Calculations on a Ta atom (bonded to 5 N, and to 2 Ir of the surface) of intact adsorbed Ta(NMe2)5 on bare Ir(111) (coverage 0.98 per nm²) with r2SCAN ΔSCF on r2SCAN+rVV10 geometries (remark: its lab check passed, but had no case like this; partly dissociated, with a bond stretched by over 18%; its calibration, in a metal, may not carry over; less sure for a transition metal in a compound) yield an EB(Ta 4f7/2) (EF = 0, calibrated to one experimental line) of 24.40 eV.
Calculations on the step in which adsorbed ScCl₂ and adsorbed H react to give adsorbed ScCl and adsorbed HCl on Al/Sc-terminated Al₃Sc(111) with rev-vdW-DF2 (remark: this method puts whole depositions too far uphill) yield an energy of reaction with all species adsorbed separately of 2.67 eV.
Calculations on an In atom (neighbours O at 2.09, 2.11, 2.11, 2.19 and 2.19 Å; nearest metal Zn at 3.00 Å; 2.99 Å from the defect) at interstitial H (charge 0; as H on metal; nearest metals Zn at 1.7 Å, Zn at 1.8 Å, In at 3.0 Å, In at 3.1 Å and Zn at 3.2 Å) in amorphous In-Zn-O with In:Zn = 1:1 with DFT-r2SCAN (remark: a learned potential made the glass; the structure isn't a minimum in HSE06; this method's Ga and In couplings were 30 to 70% too small in two measured radicals; the isotropic part lacks core polarization; this form is never the stable one in HSE06) yield an A_iso(¹¹⁵In) of -44.1 MHz, a ¹¹⁵In hyperfine interaction along the principal axis of weakest coupling of -42.8 MHz, a ¹¹⁵In HFCC (intermediate-magnitude principal component) of -43.7 MHz and a ¹¹⁵In hyperfine coupling tensor principal component (largest in magnitude) of -45.6 MHz.
With LAK on r2SCAN geometries, we obtain for an O atom (bonded to 4 In; 3.77 Å from the defect) at interstitial H (charge +1; as a hydroxyl; nearest metals Ga at 2.5 Å, Zn at 2.6 Å, In at 2.7 Å, In at 2.9 Å and In at 3.1 Å) in amorphous phase of In-Ga-Zn-O with 3:1:1 cation stoichiometry (remark: such values missed their lab check; a learned potential made the glass) a ¹⁷O quadrupole coupling constant (C_Q) of -2.29 MHz.
With DFT-r2SCAN, we obtain for In2O3 (Ia-3) with Sn on 6.25% of the In sites (1.9×10²¹ cm⁻³) (periodic array of neutral dopants, site beside 6 O, at the undoped r2SCAN lattice, site symmetry -3, no spin-orbit coupling) (remark: not checked against measurements; another form is close in energy, and other methods may prefer it) an εF − εc for the undoped host with a jellium background at matched electron concentration of 1.702 eV.
Calculations on a free-standing (112) slab of tetragonal (P42/nmc) Hf₀.₅Zr₀.₅O₂ with 10 cation layers (hkl relative to a 3.6 Å × 3.6 Å × 5.2 Å cell, alternating Hf and Zr cation planes, unpassivated) with r2SCAN+rVV10 (remark: not checked against measurements; it may have no barrier to the lower form; only metastable) yield a longitudinal surface stress along the 5.06 Å edge of the surface cell (negative if compressive) of -3.10 N/m, a tension-positive surface stress at right angles to the cell's 5.06 Å side of 4.54 N/m and a shear surface stress along the 5.06 Å cell edge (absolute value) of 0.03 N/m.
With r2SCAN+rVV10, we obtain for wz-Ga₀.₇₅Sc₀.₂₅N with a cation-site In concentration of 16.7% (zero stress, single Ga₂₈Sc₁₂In₈N₄₈ SQS, homogeneous polarization switching via the nonpolar h-BN-like phase) a mean distance moved by the anions relative to the cations of 1.238 Å and a Z* of an anion averaged over its travel of -2.99 e.
With PBE0-D3(BJ)/SMD//B3LYP-D4 with 12 explicit outer waters, we obtain for the aqueous half-reaction [MoOF4(H2O)]⁻ + H⁺ + e⁻ ⇌ [MoF4(OH)(H2O)]⁻ (remark: the method's mean absolute error on like measurements is 0.19 V) a standard reduction potential E° versus the standard hydrogen electrode of -0.24 V.
Calculations on an In atom (neighbours O at 2.10, 2.15, 2.20, 2.21, 2.22 and 2.23 Å; nearest metal In at 3.20 Å; 2.76 Å from the defect) at interstitial H (charge +1; as a hydroxyl; nearest metals In at 2.5 Å, In at 2.5 Å, In at 2.6 Å, In at 2.7 Å and In at 2.8 Å) in amorphous In2O3 with HSE06 on r2SCAN geometries (remark: such values missed their lab check, which had only other elements; a learned potential made the glass) yield a ¹¹⁵In nuclear quadrupole coupling constant (C_Q) of -131 MHz and an asymmetry parameter η of the electric field gradient tensor of 0.44.
Calculations on gaseous Fe(PF3)2⁻ (quartet, anion of: bis(trifluorophosphine)iron) with ωB97M-V//ωB97X-D3(BJ) (remark: the doublet is spin-contaminated, so the true gap may differ much) yield an E_elec(S = 1/2) − E_elec(S = 3/2) of 0.32 eV.
Calculations on the gas-phase reaction NiF2 + SiH4 → NiHF + SiH3F with transition-state theory on r2SCAN-D4//PBE0-D3(BJ) (remark: not checked against measurements; oxidative addition wasn't searched) yield a log10 k_eff (s⁻¹) per molecule at 100 Pa co-reactant pressure and 200 °C of 4.5, a log10 k_eff (s⁻¹) per molecule at 100 Pa co-reactant pressure and 300 °C of 4.4 and a log10 k_eff (s⁻¹) per molecule at 100 Pa co-reactant pressure and 400 °C of 4.4.
Calculations on the band of the antisymmetric Mo-O stretch of O bonded to Mo (one mode per cell) at the reacting site after the step Ge-H* + MoO2Cl2 → Ge-MoO2Cl* + HCl on H-saturated Ge(100)-2×1 (two H per dimer, one on each Ge) (1.3 nm² supercell) with r2SCAN+rVV10 (remark: the product may have lower forms) yield an average interatomic distance in the bonds that stretch of 1.690 Å and a Cartesian harmonic force constant k coupling the two atoms along their bond of 48.0 eV/Å².
With r2SCAN+rVV10, we obtain for a full inhibitor layer of 1,2,4-triazole (bound by triazole + OH* → C2H2N3* + H2O) on methylated amorphous SiO₂ as a model for SiOCH, with 2.8 Si–CH₃ nm⁻² and 1.4 OH nm⁻² (0.7 molecules per nm² in a 1.45 nm² surface cell) (remark: another form might fill its gaps; one patch of a glass that a learned potential made; the slab may have a lower form; this layer may not form) a covered area fraction (van der Waals spheres) of 0.14, a maximum gap diameter, d_max of 11.1 Å and a mean thickness of the molecular layer, from the surface to each molecule's top atom of 1.6 Å.
Calculations on the gas-phase dissociation C2F → C2 + F (parent molecule: fluoroethynyl radical) with B2GP-PLYP-D3(BJ)//ωB97X-D3(BJ) (remark: not checked against measurements) yield a BDE(0 K) of 4.73 eV.
Calculations on Ti_C in cubic diamond (C) (charge -1, spin 1/2, about D2d symmetry, nucleus: C with 4 C at 1.53 to 1.55 Å, 4.37 Å from the atom with the most spin, mean of 8 alike) with DFT-HSE06 yield an isotropic ¹³C hyperfine coupling constant of 2.77 MHz, a ¹³C anisotropic hyperfine parameter b (A∥ = a + 2b) of 0.23 MHz and an atomic spin population (Voronoi partitioning) of 0.001 electrons.
Calculations on the sigma-3 [11̄0] tilt boundary joining the (221̄) plane of one bcc Mo grain to the (001) plane of the other with LAK + Landauer transport (remark: the same calculation in r2SCAN missed its lab check) yield an ASR (area-specific resistance) of 1.01 fΩ m², a mean electron reflection probability for incidence from the (221̄) grain of 53.4 %, a mean electron reflection probability for incidence from the (001) grain of 55.2 % and a ballistic Landauer conductance per unit area of 0.5360 ×10¹⁵ S/m².
With LAK on r2SCAN geometries, we obtain for an O atom (bonded to 1 In, 1 Ga and 2 Zn at 1.87 to 2.38 Å) in low-density amorphous structure of InGaZnO₄ at 5.24 grams per cubic centimetre (no defects, quench #8) (remark: such values missed their lab check; a learned potential made the glass) a ¹⁷O quadrupole coupling constant (C_Q) of -3.03 MHz.
Calculations on the reaction RuO4 → RuO3* + O* at a full inhibitor layer of butanoic acid (bound by nPrCOOH → C4H7O2* + ½ H2; 6.1 per nm²), less one molecule per cell, on clean Cu(111) (surface cell area 1.48 nm², p = 10 Pa) with transition-state theory on rev-vdW-DF2//r2SCAN+rVV10 (remark: not checked against measurements; from a constrained structure, not a true saddle; the inhibitors move aside, over an unknown barrier; the rate leaves out the wait in a deeper state, so may be far too fast; the top may be a constrained point on the way into the layer; with estimated vibrations) yield a log10 of the rate constant of the reverse reaction in s⁻¹ at 250 °C of -0.7 and a log10 of the reaction probability at 250 °C of -1.6.
With DFT-HSE06, we obtain for an adatom of Bi on free-standing monolayer 1T-SnS2 (remark: depends on the cell's size; not checked against measurements) a neutral defect formation energy relative to bulk Bi of 1.73 eV.
Calculations on W substituting for one Si atom at a depth of 4.1 Å in Si-terminated NbSi₂(101̄2) with r2SCAN+rVV10 on rescaled rev-vdW-DF2 geometries (remark: the same calculation in rev-vdW-DF2 missed its lab check on pure metals) yield a formation energy of substitutional W on the Si site (referenced to the elemental solids) of 2.53 eV.
With r2SCAN with HSE06 band edges, we obtain for I_Si in FeSi-type RuSi (each chemical potential set to the energy per atom of the pure element) (remark: an unsure finite-size correction; not checked against measurements) a defect formation energy E^f for a mid-gap Fermi level of 6.03 eV and a most stable charge state with the Fermi level at midgap of 2 e.
With DFT-HSE06, we obtain for an N vacancy near the interface of pseudomorphic Al0.25Ga0.75N on GaN(0001) (4.1 Å into the Al0.25Ga0.75N from interface 2, the N face, (000-1), of GaN against Al0.25Ga0.75N, at a site bonded to 1 Al + 3 Ga) (remark: one site in one model; a metastable level; this method missed its lab check) an E(+3/+2) − EV, with EV of GaN of 0.47 eV, a thermodynamic transition level (+3/+2), energy below the conduction band edge of GaN of 2.75 eV, an E(+3/+2) − EV, with EV of Al₀.₂₅Ga₀.₇₅N of 0.71 eV, a thermodynamic transition level (+3/+2), energy below the conduction band edge of Al₀.₂₅Ga₀.₇₅N of 3.00 eV, an E(+2/+1) − EV, with EV of GaN of 0.37 eV and a thermodynamic transition level (+2/+1), energy below the conduction band edge of GaN of 2.84 eV.
With PBE0-D3(BJ)//ωB97X-D3(BJ), we obtain for gaseous NiCp (name: (cyclopentadienyl)nickel) (remark: not checked against measurements; a ground state's spin is unsure) an adiabatic electron affinity EA_ad of 0.75 eV and a first VDE of the corresponding monoanion of 0.88 eV.
Calculations on a single Nb-for-W substitution in a freestanding 2H-WS₂ monolayer strained in plane to εxx = εyy = −2% with DFT-HSE06 (remark: depends on the cell's size; a lower bound, as the guest's own compounds aren't counted; not checked against measurements) yield a defect formation energy in the neutral charge state, W-rich limit, bulk bcc Nb as the Nb reservoir of -0.34 eV and a defect formation energy in the neutral charge state, S-rich limit, bulk bcc Nb as the Nb reservoir of -3.04 eV.